DFT results

compound	space group	case	theory	remark	result
kesterite Cu2ZnGeS4	I-4, no. 82	P_Zn, 1 of 5 replaced	r2SCAN+rVV10	doubtful: it includes the strain energy of another functional's geometry	ΔE_sub 3.94 eV
KZnSb	P63/mmc, no. 194	(11-20) surface plane, film 4.5 angstroms in thickness	HSE06	-	E_surf 0.41 J/m2